Computed values

Ga substituting for Al at the Σ7 (321)[1̄11] symmetric tilt grain boundary in fcc Al, uniaxial tensile strain along the GB normal at 0 K with fixed transverse dimensions, one gallium atom per 0.30 nm² of GB, bicrystal of 52 sites, 4.9 Å wide at its narrowest, 14 Å between GBs, strain measured from the undoped bicrystal's length | r²SCAN | distance between the Al-Ga neighbours that the load stretches most (at 0% strain): 2.70 Å | largest inscribed sphere radius at 0% strain, with atoms treated as points: 2.1 Å